Calculated properties

compound, symmetry, functional, result
CrTiO4(SO4), "P1, #1", r²SCAN shifted to the HSE06 gap, onset of direct absorption at 1 per μm 3.14 eV; calculated onset above band gap 0.07 eV; onset of direct absorption at 10 per μm 3.57 eV; direct absorption at 589 nm 0.00 per μm; efficiency of an ideal solar cell 0.5 μm thick by direct absorption 3.2 %
Ca3Ga2Sn2SiO12, I41/acd, r2SCAN, calculated band gap 3.8 eV
CsY5Te8, C2/m, r²SCAN+rVV10, calculated band gap 1.2 eV
Ca3Bi4, "Cmcm, #63", r²SCAN+rVV10, interband ε2 (3 eV) 12; interband ε2 (5 eV) 6.9
K2NaIrF6, Fm-3m, r2SCAN, calculated least direct gap with spin-orbit coupling 2.69 eV
Ba3Bi2RuO9, "P-3c1, #165", r2SCAN, volume 16 Å³/atom
CdSn2O2IBr, "Cm, #8", r²SCAN+rVV10, nearest neighbours (Sn–O) 2.13 Å; nearest neighbours (Cd–O) 2.28 Å; nearest neighbours (Cd–Br) 2.76 Å; nearest neighbours (Cd–I) 2.96 Å
CaCuZnSn2, I-4m2, r2SCAN, field gradient Vzz (Ca) 0.62 ×10²¹ V/m²; field gradient's asymmetry (Ca) 0.00; quadrupole coupling size (Ca) 0.616 MHz; highest NQR line (Ca) 0.132 MHz; field gradient Vzz (Cu) -1.30 ×10²¹ V/m²; field gradient's asymmetry (Cu) 0.00
MnInF6, "P-1, #2", r²SCAN+U, other spins edge below the valence band top 2.15 eV; other spins edge above the conduction band bottom 2.03 eV
ZnSc2(SeO3)4, "Pc, #7", r²SCAN shifted to the HSE06 gap, refractive index at long wavelengths 1.82; electronic permittivity 3.31; refractive index at 589 nm 1.85; birefringence at long wavelengths 0.038; birefringence at 589 nm 0.040; Abbe number 36
KUSe2Cl, P21/m, r²SCAN+rVV10, "band centre from the Fermi level (filled shells, Se 4p) -2.71 eV; electrons per atom (filled shells, Cl 3p) 5.4; band centre from the Fermi level (filled shells, Cl 3p) -4.18 eV"
TiPtAuAl, "F-43m, #216", r2SCAN, states at the Fermi level 0.60 per eV per atom